Calculated properties

Pd7B3 (P63mc), (21-30) surface by r2SCAN meta-GGA → work function φ 4.8 eV
monoclinic Y<sub>3</sub>SnTe<sub>2</sub> (1 3 1) (C2/c) by r2SCAN meta-GGA → work function φ 3.3 eV
SbTe (P-3m1), (10-15) surface by r²SCAN+D4 → work function φ 4.5 eV
rhombohedral Zr<sub>2</sub>MnFe<sub>3</sub> (10-17) (R-3m) by r2SCAN meta-GGA → work function φ 3.6 eV
Ta2V3Mn (R-3m), (12-32) surface, no spin by DFT (PBEsol) → work function φ 4.0 eV
monoclinic Ta<sub>2</sub>NbC<sub>2</sub> (1 0 -1) (C2/c) by r2SCAN meta-GGA → work function φ 4.0 eV
tetragonal TiNb<sub>4</sub>C<sub>4</sub> (0 0 1) (I4/m) by DFT (PBEsol) → work function φ 3.9 eV
ScTiN2 (I41/amd), (001) surface by r2SCAN meta-GGA → work function φ 2.5 eV